When the Cr_i defect in elemental silicon (charge +1, spin 5/2, about Td symmetry, nucleus: Si with 4 Si at 2.33 to 2.42 Å and 1 Cr at 2.47 Å, 2.47 Å from the atom with the most spin, mean of 4 alike) is calculated with PBEsol on HSE06 geometries (remark: the isotropic part lacks core polarization), the isotropic ²⁹Si hyperfine coupling a is 4.30 MHz and the axial ²⁹Si hyperfine coupling b (A∥ = a + 2b) is 1.13 MHz.
When P on Si's site in α-quartz SiO2 (P3221) (charge 0, spin 1/2, about C2 symmetry, nucleus: Si with 4 O at 1.61 Å, 4.63 Å from the atom with the most spin) is calculated with PBEsol on HSE06 geometries (remark: this charge is never the stable one; the isotropic part lacks core polarization), the isotropic ²⁹Si hyperfine coupling a is -0.40 MHz and the axial ²⁹Si hyperfine coupling b (A∥ = a + 2b) is -0.21 MHz.
When Mg on Si's site next to a vacancy of Si in 4H-SiC (P63mc) (4H polytype, charge +1, spin 3/2, on the quasi-cubic site of Si and the quasi-cubic site of Si, about C1 symmetry, nucleus: Si with 4 C at 1.85 to 1.90 Å, 1.85 Å from the atom with the most spin) is calculated with DD-PBE0 on HSE06 geometries (remark: a state with opposed spins is lower; the ground state is unsure; the isotropic part lacks core polarization), the isotropic ²⁹Si hyperfine coupling a is 16.5 MHz and the axial ²⁹Si hyperfine coupling b (A∥ = a + 2b) is 0.39 MHz.
We ran HSE06 hybrid DFT on the Si_N defect in β-trisilicon tetranitride (charge +2, spin 1/2, on the N site with 3 Si at a mean 1.73 Å, about C1 symmetry, nucleus: Si with 4 N at 1.71 to 1.87 Å, 2.91 Å from the atom with the most spin) (remark: the isotropic part lacks core polarization) and found that its isotropic ²⁹Si hyperfine coupling a is -11.3 MHz and its axial ²⁹Si hyperfine coupling b (A∥ = a + 2b) is -1.01 MHz.